one N atom replacing one O atom in amorphous In-Ga oxide (In:Ga atomic ratio 1:1), in place of an O atom that had two Ga neighbors at 1.88 and 1.90 Å and one In neighbor at 2.18 Å
functional: HISS
remark: a learned potential made the glass; not checked against measurements, and a related check on crystals missed; one site in one model; may include the glass's own relaxation
E_CBM - E(1+/1-): 0.82 eV
E(1+/1-) - E_VBM: 2.72 eV

one F atom replacing one O atom in amorphous In-Ga oxide (In:Ga atomic ratio 1:2), site: O, original coordination: 4 Ga (1.88, 1.94, 2.03, 2.07 Å)
functional: HSE06 (relaxed in HSE06)
remark: a learned potential made the glass; not checked against measurements; one site in one model; includes a lasting rearrangement of the glass
E_CBM - E(1+/1-): -0.53 eV

one Cl atom replacing one O atom in amorphous Ga-Zn oxide (Ga:Zn atomic ratio 2:1), at an O site with original Ga–O bond lengths of 1.87, 1.90 and 1.94 Å
functional: HISS
remark: a learned potential made the glass; not checked against measurements; one site in one model
E_CBM - E(1+/1-): 0.08 eV

N on O's site in amorphous InGaZnO4, at an O site originally bonded to In at 2.05 Å, In at 2.06 Å, In at 2.12 Å
functional: HSE
remark: a learned potential made the glass; not checked against measurements, and a related check on crystals missed; a single hole may be bound too weakly; one site in one model; includes a lasting rearrangement of the glass
donor ionization energy (1+/0): 1.17 eV
E(1+/0) - E_VBM: 1.23 eV

single N-for-O substitution in an amorphous oxide with cation composition In:Ga:Zn = 4:1:1, O site originally coordinated by Ga (1.82 Å) and two In (2.11 and 2.17 Å)
functional: DD-PBE0
remark: a learned potential made the glass; not checked against measurements, and a related check on crystals missed; one site in one model
E_CBM - E(1+/1-): 0.91 eV
E(1+/1-) - E_VBM: 2.07 eV

vanadium on B's site in free-standing monolayer h-BN
functional: r²SCAN+rVV10
remark: the conduction band edge is a weakly bound state; such values missed their lab check
donor ionization energy (1+/0): 4.48 eV
E_CBM - E(0/1-): 1.46 eV

F on O's site in amorphous In-Ga-Zn oxide (In:Ga:Zn = 4:2:3), at an O site originally bonded to Ga at 1.85 Å, In at 2.09 Å, In at 2.14 Å
functional: r²SCAN
remark: a learned potential made the glass; not checked against measurements; one site in one model; in a larger cell the conduction band may take its electrons
E_CBM - E(1+/1-): -0.89 eV

single F-for-O substitution in an amorphous oxide with cation composition In:Ga:Zn = 1:4:1, at an O site with original Ga–O bond lengths of 1.80, 1.81 and 2.03 Å
functional: HSE
remark: a learned potential made the glass; not checked against measurements; one site in one model; the ion has left its site, so it's more like an interstitial near a neutral vacancy
E_CBM - E(1+/1-): -0.43 eV

O_i defect in amorphous Ga-Zn oxide, cation ratio Ga:Zn = 1:2, at a site where it rests at charge 0 as a peroxide ion, with O bonded to Zn at 1.97 Å, Ga at 2.21 Å, Zn at 2.24 Å, and O bonded to Zn at 1.93 Å, Zn at 2.00 Å
functional: HISS
remark: a learned potential made the glass; not checked against measurements, and a related check on crystals missed; one site in one model; includes a lasting rearrangement of the glass
E_CBM - E(0/2-): 1.57 eV
E(0/2-) - E_VBM: 2.13 eV

O interstitial in 1:1:2 (In:Ga:Zn) amorphous In-Ga-Zn oxide, at a site where it rests at charge 0 as a peroxide ion, with O bonded to Ga at 2.14 Å, Zn at 2.16 Å, In at 2.22 Å, and O bonded to Ga at 1.91 Å, Zn at 2.10 Å, Zn at 2.11 Å
functional: DD-PBE0
remark: a learned potential made the glass; not checked against measurements, and a related check on crystals missed; a single hole may be bound too weakly; one site in one model
E_CBM - E(0/1-): 0.88 eV
E_CBM - E(1-/2-): 1.71 eV
acceptor ionization energy (0/1-): 2.50 eV
E(1-/2-) - E_VBM: 1.68 eV

one N atom replacing one O atom in amorphous In-Ga oxide (In:Ga atomic ratio 2:1), O site originally coordinated by Ga (1.85 Å) and two In (2.07 and 2.11 Å)
functional: HISS
remark: a learned potential made the glass; not checked against measurements, and a related check on crystals missed; one site in one model; may include the glass's own relaxation
E_CBM - E(1+/1-): 1.31 eV
E(1+/1-) - E_VBM: 2.16 eV

O interstitial in 3:2:1 (In:Ga:Zn) amorphous In-Ga-Zn oxide, at a site where it rests at charge 0 as a peroxide ion, with O bonded to Ga at 1.94 Å, Ga at 2.00 Å, and O bonded to Zn at 1.97 Å, Zn at 2.35 Å
functional: r²SCAN
remark: a learned potential made the glass; not checked against measurements, and a related check on crystals missed; the RPA puts such levels lower in energy; one site in one model
E_CBM - E(0/2-): 0.74 eV

an interstitial O2 molecule in amorphous In-Ga-Zn oxide (In:Ga:Zn = 2:3:1), at a site beside a void where it rests at charge 0 as a triplet O2 molecule, with O bonded to no metal, and O bonded to no metal
functional: DD-PBE0
remark: a learned potential made the glass; not checked against measurements, and a related check on crystals missed; one site in one model
E_CBM - E(0/2-): 1.08 eV

oxygen interstitial in a-Ga2O3, site optimized at q = 0 to a peroxide unit, with Ga neighbors 1.95 and 2.01 Å from one O and 2.02 and 2.13 Å from the other
functional: r²SCAN
remark: a learned potential made the glass; not checked against measurements, and a related check on crystals missed; a single hole may be bound too weakly; one site in one model
E_CBM - E(0/1-): 0.83 eV
E_CBM - E(1-/2-): 1.66 eV
acceptor ionization energy (0/1-): 1.46 eV
E(1-/2-) - E_VBM: 0.63 eV

O-site vacancy in amorphous quaternary In–Ga–Zn–O, In:Ga:Zn = 5:1:3, average over sites
functional: HSE
remark: a learned potential made the glass; not checked against measurements; the RPA puts such levels lower in energy; leaves out sites that trap nothing, so probably too deep for the whole film; some of its traps are shallow in r2SCAN, and may ionise in a larger cell
E_CBM - E(2+/0): -0.38 eV
energy of the conduction band minimum relative to the (+2/0) transition level, after any downhill hop at each charge: -0.62 eV
ε(+2/0) below the CBM, with both charge states at the same site: -0.22 eV

O_i defect in amorphous In-Ga oxide, cation ratio In:Ga = 1:5, peroxide dumbbell when relaxed at charge 0, O–Ga 1.97/2.01 Å at one end, O–Ga 1.95 Å and O–In 2.23 Å at the other
functional: HISS
remark: a learned potential made the glass; not checked against measurements, and a related check on crystals missed; a single hole may be bound too weakly; one site in one model
E_CBM - E(0/1-): 0.96 eV
E_CBM - E(1-/2-): 1.98 eV
acceptor ionization energy (0/1-): 3.22 eV
E(1-/2-) - E_VBM: 2.20 eV

O interstitial in 5:1:6 (In:Ga:Zn) amorphous In-Ga-Zn oxide, at a site where it rests at charge 0 as a peroxide ion, with O bonded to Zn at 2.00 Å, In at 2.18 Å, and O bonded to Zn at 2.05 Å, In at 2.20 Å, In at 2.34 Å
functional: DD-PBE0
remark: a learned potential made the glass; not checked against measurements, and a related check on crystals missed; a single hole may be bound too weakly; one site in one model; includes a lasting rearrangement of the glass
E_CBM - E(0/1-): 0.88 eV
E_CBM - E(1-/2-): 1.58 eV
acceptor ionization energy (0/1-): 2.09 eV
E(1-/2-) - E_VBM: 1.38 eV

single N-for-O substitution in an amorphous oxide with cation composition In:Ga:Zn = 2:1:1, O site originally coordinated by Ga (1.87 Å) and two In (2.10 and 2.25 Å)
functional: r²SCAN
remark: a learned potential made the glass; not checked against measurements, and a related check on crystals missed; a single hole may be bound too weakly; one site in one model
donor ionization energy (1+/0): 0.50 eV
E_CBM - E(0/1-): 0.43 eV
E(1+/0) - E_VBM: 0.74 eV
acceptor ionization energy (0/1-): 0.81 eV

one F atom replacing one O atom in amorphous In-Zn oxide (In:Zn atomic ratio 2:1), O site originally coordinated by three In at 2.11, 2.14 and 2.16 Å and one Zn at 2.39 Å
functional: DD-PBE0
remark: a learned potential made the glass; not checked against measurements; one site in one model; includes a lasting rearrangement of the glass
E_CBM - E(1+/1-): -0.79 eV

O_i defect in amorphous Ga-Zn oxide, cation ratio Ga:Zn = 5:1, site optimized at q = 0 to a peroxide unit, with Ga neighbors 1.93 and 1.95 Å from one O and 2.02 and 2.04 Å from the other
functional: HSE
remark: a learned potential made the glass; not checked against measurements, and a related check on crystals missed; a single hole may be bound too weakly; one site in one model; includes a lasting rearrangement of the glass
E_CBM - E(0/1-): 1.47 eV
E_CBM - E(1-/2-): 2.04 eV
acceptor ionization energy (0/1-): 1.85 eV
E(1-/2-) - E_VBM: 1.29 eV

hole-induced peroxide defect (self-trapped holes, net charge +2) in amorphous In-Ga-Zn oxide of atomic ratio In:Ga:Zn = 3:1:2, within a few angstroms of a valence-band-edge oxygen atom, originally with one gallium neighbor at 1.97 Å and zinc neighbors at 1.97, 2.01 and 2.03 Å
functional: HSE
remark: a learned potential made the glass; not checked against measurements, and a related check on crystals missed; one site in one model
E_CBM - E(2+/0): 1.35 eV
E(2+/0) - E_VBM: 0.86 eV

O_i defect in amorphous In-Zn oxide, cation ratio In:Zn = 1:3, at a site where it rests at charge 0 as a peroxide ion, with O bonded to Zn at 1.99 Å, In at 2.20 Å, In at 2.52 Å, and O bonded to Zn at 1.95 Å, In at 2.14 Å
functional: HISS
remark: a learned potential made the glass; not checked against measurements, and a related check on crystals missed; a single hole may be bound too weakly; one site in one model
E_CBM - E(0/1-): 0.52 eV
E_CBM - E(1-/2-): 1.07 eV
acceptor ionization energy (0/1-): 2.52 eV
E(1-/2-) - E_VBM: 1.97 eV

interstitial H in amorphous Ga-Zn oxide (Ga:Zn = 1:1), mean over sites
functional: r²SCAN
remark: a learned potential made the glass; not checked against measurements; the RPA puts such levels lower in energy
level depth EC − ε(+1/-1) with charge -1 limited to the hydride form: -0.56 eV

interstitially incorporated O2 molecule in amorphous indium-gallium oxide (In:Ga molar ratio of 3:1), site bordering a void, geometry at charge 0: spin-triplet O2, both O atoms without metal bonds
functional: DD-PBE0
remark: a learned potential made the glass; not checked against measurements, and a related check on crystals missed; one site in one model
E_CBM - E(0/2-): 0.60 eV
E_CBM - E(0/1-): 0.47 eV
E_CBM - E(1-/2-): 0.73 eV